Calculated properties

At the MACE-MPA-0 (machine-learned potential) level, monoclinic In4GaBAl2Sb8 (Cm, monoclinic) shows a bulk modulus of 45 GPa.
According to SevenNet-0 (machine-learned potential), RuCuAl4 (P4/mmm) has a bulk modulus of 109 GPa.
According to GGA-PBE, Sc3CuS3TeSe (P-6) has a bulk modulus of 41 GPa.
At the GGA-PBEsol level, tetragonal YSc2InN4 (I-4m2, tetragonal) shows a bulk modulus of 189 GPa.
At the PET-MAD-S 1.6 (machine-learned potential) level, orthorhombic In4AlGaAs6 (C222, orthorhombic) shows a bulk modulus of 59 GPa.
According to r²SCAN, orthorhombic CdInGaO4 (Imma, orthorhombic) has a bulk modulus of 160 GPa.
According to MACE-MPA-0 (machine-learned potential), monoclinic In2AlPAs2 (Cm, monoclinic) has a bulk modulus of 66 GPa.
According to LDA, hexagonal ordered Hf0.5Ti0.5N (P-6m2, hexagonal) has a bulk modulus of 301 GPa.
According to rVV10, monoclinic PdSe2O5 (C2/c, monoclinic) has a bulk modulus of 28 GPa.
According to SevenNet-l3i5 (machine-learned potential), monoclinic Pb4HfSnSb2O13 (Cm, monoclinic) has a bulk modulus of 127 GPa.
According to PET-OMat-S (machine-learned potential), orthorhombic Ni3Ag3Al2 (Pmm2, orthorhombic) has a bulk modulus of 131 GPa.
At the PET-OMAD-S (machine-learned potential) level, orthorhombic PdPtSn8 (C222, orthorhombic) shows a bulk modulus of 65 GPa.
According to PET-MAD-S 1.6 (machine-learned potential), orthorhombic Ti2HfVGe4Si4 (C222, orthorhombic) has a bulk modulus of 129 GPa.
According to GGA-PBE, Zr3Ta2C5 (R-3m) has a bulk modulus of 262 GPa.
According to PET-OMAD-S (machine-learned potential), hexagonal Zr2TiNb3 (P-6m2, hexagonal) has a bulk modulus of 126 GPa.
According to PET-OMat-S (machine-learned potential), tetragonal FeRuZnGe (I4/mmm, tetragonal) has a bulk modulus of 135 GPa.
At the r²SCAN level, orthorhombic Mg2SnS3 (Immm, orthorhombic) shows a bulk modulus of 69 GPa.
At the SevenNet-0 (machine-learned potential) level, hexagonal Hf3Fe3PbGe2 (P-62m, hexagonal) shows a bulk modulus of 103 GPa.
According to PET-OMat-S (machine-learned potential), Sn2Si3C4Ge (P3m1) has a bulk modulus of 130 GPa.
According to MACE-MPA-0 (machine-learned potential), tetragonal Na2Sn5Bi (I4/mmm, tetragonal) has a bulk modulus of 39 GPa.
At the MACE-MPA-0 (machine-learned potential) level, LuScSiGeO7 (P1) shows a bulk modulus of 145 GPa.
At the GGA-PBE level, cubic Au3NbSe4 (P-43m, cubic) shows a bulk modulus of 31 GPa.
According to GGA-PBEsol, cubic ordered PtAl0.25Ga1.75 (P-43m, cubic) has a bulk modulus of 136 GPa.
At the PET-OMat-S (machine-learned potential) level, trigonal BaSrZnAs2 (P3m1, trigonal) shows a bulk modulus of 35 GPa.